Calculated properties

1. triclinic C9H10N4O2S in #2: r2SCAN+rVV10 shifted to the HSE06 gap refractive index n at 52° from [100] (λ = 589 nm) 1.65, principal refractive index at 589 nm (39° from b) 2.18, principal refractive index at 589 nm (54° from b) 3.69
2. monoclinic RbGaBr3 in #14: r2SCAN+rVV10 shifted to the HSE06 gap refractive index n at 22° from [100] (λ = 589 nm) 1.84, nb(589 nm) 1.84, refractive index at 589 nm at 11° to the c axis 1.85
3. rhombohedral K4La3BiO8 in #166: r2SCAN shifted to the HSE06 gap + SOC no(589 nm) 2.09, refractive index nc at 589 nm 1.94
4. orthorhombic PbGa2O5 in #63: r2SCAN shifted to the HSE06 gap index of refraction for a-polarized light (589 nm) 2.07, nb(589 nm) 2.14, refractive index nc at 589 nm 2.30
5. hexagonal BaSrAsH in #186: r2SCAN+rVV10 shifted to the HSE06 gap no(589 nm) 2.70, refractive index nc at 589 nm 2.79
6. orthorhombic KAgPaTe3 in #63: r2SCAN+rVV10 shifted to the HSE06 gap index of refraction for a-polarized light (589 nm) 2.92, nb(589 nm) 2.62, refractive index nc at 589 nm 2.92
7. tetragonal CaTa2O6 in #136: r2SCAN shifted to the HSE06 gap no(589 nm) 2.14, refractive index nc at 589 nm 2.16
8. monoclinic Sr2NbVO6 in #12: r2SCAN+U shifted to the HSE06 gap nb(589 nm) 2.35, index of refraction for a-polarized light (589 nm) 2.45, refractive index nc at 589 nm 2.50
9. monoclinic KSr2YBr8 in #10: r2SCAN+rVV10 shifted to the HSE06 gap refractive index at 589 nm at 28° to the c axis 1.75, refractive index n at 28° from [100] (λ = 589 nm) 1.77, nb(589 nm) 1.78
10. trigonal NaBe2In3F8 in #164: r2SCAN shifted to the HSE06 gap no(589 nm) 1.89, refractive index nc at 589 nm 1.86
11. K2Ba3Cu2Sb2S10 in C2/m: r2SCAN+rVV10 shifted to the HSE06 gap refractive index (589 nm, nearly ⊥ bc plane) 2.44, refractive index at 589 nm at 5° to the c axis 2.62, nb(589 nm) 2.76
12. monoclinic Rb3NaTl2Cl6 in #12: r2SCAN+rVV10 shifted to the HSE06 gap principal refractive index at 589 nm (axis nearly normal to the ab plane) 1.76, nb(589 nm) 1.78, refractive index n at 4° from [100] (λ = 589 nm) 1.78
13. monoclinic Cs2CeI4Cl2 in #12: r2SCAN+rVV10 shifted to the HSE06 gap refractive index n at 46° from [100] (λ = 589 nm) 2.03, refractive index at 589 nm at 38° to the c axis 2.43, nb(589 nm) 2.59
14. LiTlPb2Br6 in R3: r2SCAN+rVV10 shifted to the HSE06 gap no(589 nm) 2.26, refractive index nc at 589 nm 2.24
15. triclinic C15H12CrN2O2S2 in #2: r2SCAN+rVV10 shifted to the HSE06 gap refractive index n at 55° from [100] (λ = 589 nm) 1.85, principal refractive index at 589 nm (axis nearly normal to the ab plane) 2.05, principal refractive index at 589 nm (32° from b) 2.19
16. tetragonal Cs2Te4O9 in #122: r2SCAN shifted to the HSE06 gap no(589 nm) 2.02, refractive index nc at 589 nm 2.03
17. triclinic CsMoH2Cl8 in #2: r2SCAN+U+rVV10 shifted to the HSE06 gap refractive index at 589 nm at 42° to the c axis 2.42, principal refractive index at 589 nm (55° from b) 2.51, refractive index n at 41° from [100] (λ = 589 nm) 2.61
18. orthorhombic Ba(ClO3)2 in #43: r2SCAN shifted to the HSE06 gap index of refraction for a-polarized light (589 nm) 1.68, nb(589 nm) 1.69, refractive index nc at 589 nm 1.61
19. Cs4MgCl6 in R-3c: r2SCAN+rVV10 shifted to the HSE06 gap no(589 nm) 1.64, refractive index nc at 589 nm 1.65
20. trigonal NaCdCrCl6 in #163: r2SCAN+U+rVV10 shifted to the HSE06 gap no(589 nm) 1.88, refractive index nc at 589 nm 1.85
21. tetragonal Sr2MnAsO6 in #87: r2SCAN+U shifted to the HSE06 gap no(589 nm) 2.32, refractive index nc at 589 nm 2.36
22. tetragonal Rb2ZnF5 in #123: r2SCAN shifted to the HSE06 gap no(589 nm) 1.85, refractive index nc at 589 nm 1.40
23. orthorhombic Ba4CoTa10O30 in #44: r2SCAN+U shifted to the HSE06 gap index of refraction for a-polarized light (589 nm) 2.20, nb(589 nm) 2.15, refractive index nc at 589 nm 2.17
24. rhombohedral KSn2(PO4)3 in #167: r2SCAN shifted to the HSE06 gap no(589 nm) 1.61, refractive index nc at 589 nm 1.62